First-principles data

Within r²SCAN+rVV10 on rev-vdW-DF2 geometries, an ordered monolayer of the phosphonic acid C2H7O3P (R-PO(OH)2 → RPO3H* + H*, R = ethyl, H* on a surface anion) on bare AlN(10-10) (2.59 molecules per nm², 2 per cell) (remark: this kind of calculation missed its lab check; such changes were mostly too negative; protons moved, so the layer isn't quite the equation's product) is found to have a change in work function on coating (the step in the vacuum level, with no band bending) of 0.69 eV.

An ordered monolayer of the alcohol C10H5F17O (R-OH → RO* + H*, R = 1H,1H,2H,2H-perfluorodecyl, H* on a surface anion) on uncoated hexagonal La₂O₃ (0001) (3.74 molecules per nm², 2 per cell) was studied in optB88-vdW on rev-vdW-DF2 geometries (remark: this kind of calculation missed its lab check; such changes were mostly too negative; includes a rearrangement of the surface), where its change in work function on coating (the step in the vacuum level, with no band bending) equals 0.60 eV.

Within optB88-vdW on rev-vdW-DF2 geometries, an ordered monolayer of the phosphonic acid C11H25O4P (R-PO(OH)2 → RPO3H* + ½ H2, R = 11-hydroxyundecyl) on bare Au(111) (3.92 molecules per nm², 2 per cell) (remark: this kind of calculation missed its lab check; such changes were mostly too negative; noisy by about 0.05 eV; without the herringbone reconstruction) is found to have a change in work function on coating of 0.17 eV.

Within rev-vdW-DF2, an ordered monolayer of the carboxylic acid C9H18O2 (R-COOH → RCOO* + ½ H2, R = octyl) on bare θ-TaN(0001), ending in Ta (4.48 molecules per nm², 1 per cell) (remark: this kind of calculation missed its lab check; such changes were mostly too negative; a carboxylate has bent over, and binds through its carbon too) is found to have a change in work function on coating of -2.36 eV.

Within BEEF-vdW on rev-vdW-DF2 geometries, an ordered monolayer of the carboxylic acid C7H6O2 (R-COOH → RCOO* + H*, R = phenyl, H* on a surface anion) on bare MgO(100) surface (3.25 molecules per nm², 2 per cell) (remark: this kind of calculation missed its lab check; such changes were mostly too negative) is found to have a change in work function on coating (the step in the vacuum level, with no band bending) of 0.55 eV.

An ordered monolayer of the amine C4H11N (R-NH2 → RNH2*, R = butyl) on bare TiN(100) surface (3.74 molecules per nm², 1 per cell) was studied in r²SCAN+rVV10 on rev-vdW-DF2 geometries (remark: this kind of calculation missed its lab check; such changes were mostly too negative), where its change in work function on coating equals -1.50 eV.

Within r²SCAN+rVV10 on rev-vdW-DF2 geometries, an ordered monolayer of the thiol C11H24S (R-SH → RS* + ½ H2, R = undecyl) on Ta(110) (clean surface) (4.35 molecules per nm², 1 per cell) (remark: this kind of calculation missed its lab check; such changes were mostly too negative) is found to have a change in work function on coating of -2.53 eV.

Within optB88-vdW on rev-vdW-DF2 geometries, an ordered monolayer of the carboxylic acid C19H38O2 (R-COOH → RCOO* + H*, R = octadecyl, H* on a surface anion) on bare rutile SnO2(110) (4.66 molecules per nm², 2 per cell) (remark: this kind of calculation missed its lab check; sensitive to the slab's thickness; such changes were mostly too negative; not every molecule is bonded to the surface; protons moved, so the layer isn't quite the equation's product) is found to have a change in work function on coating (the step in the vacuum level, with no band bending) of -2.08 eV.